First-principles data

trigonal Br2Pb (space group P3m1), two-dimensional structure, 1 layer | r2SCAN+rVV10 | ionization potential 7.27 eV
beta-Si3N4 (space group P63/m), (0001) surface, 4.4 Å film | RPBE | electron affinity (EA) 4.47 eV; vs experimental value: Si3N4 (amorphous): electron affinity 2 eV
PtS2, two-dimensional structure | PBE | electron affinity (EA) 4.59 eV
Sc2AlGaO6 (space group R3) | rSCAN (remark: doubtful: it includes the strain energy of another functional's geometry) | mixing enthalpy with respect to R3c ScAlO3 and R3c ScGaO3 4.809 meV/atom
perovskite LaLuO3 | LDA | volume 13.8 Å^3/atom
trigonal CK2Sn2Te (space group P3m1) | PBEsol | C33 56.72 GPa | C44 12.52 GPa
YLuCl6 (space group C2) | PBE+D3(BJ) | static k value 5.7
Hf3ZrAl12 (space group Amm2) | r2SCAN | ΔEf -0.46 eV atom⁻¹
zircon-type HfO4Si | HSE06@PBE | theoretical energy band gap 7.42 eV; vs experimental value: HfO4Si (amorphous): band gap 6.0 eV
SiGe (space group Ama2), (100) surface, 9.8 Å film, hydrogen-capped | PET-MAD-S 1.6 (machine-learned potential) | excess energy per unit surface area vs. the bulk and free H2 molecules 0.324 J/m²
rutile-type CrO2, (100) slab, 11.0 Å film | PBEsol | work function Φ 6.00 eV
tetragonal LaNbO8Si2 (space group I-4m2), (100) slab, 10.3 Å film | r2SCAN (remark: doubtful: it includes the strain energy of another functional's geometry) | γ_surf 0.53 J/m²
Mg3ZnS4 (space group Cmmm) | PBEsol | cell length a 7.263 Å | b lattice parameter 10.30 Å | c-axis lattice parameter 3.634 Å
BaPbSn2O6 (space group Fm-3m) | LAK | theoretical energy band gap 1.97 eV
orthorhombic CrN2W (space group Pmm2), tantalum-for-tungsten substitution, 12.5% Ta | PBEsol | cell length a 2.741 Å | b lattice parameter 2.777 Å | c-axis lattice parameter 4.778 Å | mean dopant–neighbour distance over the 6 closest atoms 2.139 Å | atomic volume change ΔΩ/Ω0 0.397 %
tetragonal AgCuSn (space group I4/mmm) | PET-MAD-S 1.6 (machine-learned potential) (remark: without LO-TO splitting) | ω_max(Γ) 170 1/cm
trigonal GeSi2Sn (space group P3m1), neutral tin-on-silicon antisite defect (next to 3 Ge and 1 Si), 32-atom cell | r2SCAN | DOS near EF (about ±0.4 eV) 0.072 states/eV per atom
monoclinic Fe2NiPt3 (space group P2/m) | PBE | net spin moment 1.30 μB per atom
rhombohedral AlN2Sc (space group R-3m) | optB88-vdW (remark: doubtful: it includes the strain energy of another functional's geometry) | ΔEf -1.78 eV atom⁻¹
Mo5W2, thin film exposing the (0001) face, about 13 Å thick ({111} on the underlying cubic axes), with Nb for the outermost Mo | PBE | theoretical energy band gap 0.00 eV
monoclinic LaLuO8Ta2 (space group P2) | PBEsol | volume 12.7 Å^3/atom
monoclinic GeSi3Ti2 (space group C2), (100) slab, 4.2 Å film | PBE (remark: doubtful: it includes the strain energy of another functional's geometry) | γ_surf 1.55 J/m²
C, N substituting for C in a sheet, 1 in 32 | PBE+D3(BJ) (remark: doubtful) | work function Φ 3.64 eV
InSbSe3, two-dimensional structure | MACE-MPA-0 (machine-learned potential) | ΔEf -0.41 eV atom⁻¹